Computed values

zincblende MgSe, (110) surface plane; DD-RSH-CAM, as a correction to r2SCAN; ionisation energy by DD-RSH-CAM at the most stable face: 7.47 eV; electron affinity by DD-RSH-CAM: 2.92 eV